r2SCAN + spin-orbit coupling + Boltzmann transport with a constant mean free path predicts that BaGe3 (space group P63/mmc, hexagonal) (DFT-r2SCAN optimised crystal structure) (remark: not checked against measurements) has a three-axis average of the transverse orbital MR at a field-mean free path product of 100 T nm of 1.2 %, a three-axis average of the transverse orbital MR at a field-mean free path product of 1000 T nm of 28 %, a relative resistivity change from orbital motion in a longitudinal magnetic field, averaged over three axes at Bℓ = 100 T nm of 0.57 % and a relative resistivity change from orbital motion in a longitudinal magnetic field, averaged over three axes at Bℓ = 1000 T nm of 12 %.
r2SCAN + spin-orbit coupling + Boltzmann transport with a constant mean free path gives LiGe (space group I41/amd, tetragonal) (DFT-r2SCAN optimised crystal structure) (remark: not checked against measurements) a three-axis average of the transverse orbital MR at a field-mean free path product of 100 T nm of 3.1 %, a three-axis average of the transverse orbital MR at a field-mean free path product of 1000 T nm of 78 %, a relative resistivity change from orbital motion in a longitudinal magnetic field, averaged over three axes at Bℓ = 100 T nm of 1.6 % and a relative resistivity change from orbital motion in a longitudinal magnetic field, averaged over three axes at Bℓ = 1000 T nm of 30 %.
PBEsol + Boltzmann transport with a constant mean free path gives Hg3Tl (space group Pm-3m) (r2SCAN structure) (remark: not checked against measurements) a three-axis average of the transverse orbital MR at a field-mean free path product of 100 T nm of 1.7 %, a three-axis average of the transverse orbital MR at a field-mean free path product of 1000 T nm of 30 %, a relative resistivity change from orbital motion in a longitudinal magnetic field, averaged over three axes at Bℓ = 100 T nm of 1.4 % and a relative resistivity change from orbital motion in a longitudinal magnetic field, averaged over three axes at Bℓ = 1000 T nm of 17 %.
PBEsol + Boltzmann transport with a constant mean free path gives 3R-Ta2CS2 (DFT-r2SCAN optimised crystal structure) (remark: not checked against measurements; without dispersion, so weakly bound layers or chains may lie too far apart) a three-axis average of the transverse orbital MR at a field-mean free path product of 100 T nm of 1.6 %, a three-axis average of the transverse orbital MR at a field-mean free path product of 1000 T nm of 56 %, a relative resistivity change from orbital motion in a longitudinal magnetic field, averaged over three axes at Bℓ = 100 T nm of 0.85 % and a relative resistivity change from orbital motion in a longitudinal magnetic field, averaged over three axes at Bℓ = 1000 T nm of 24 %.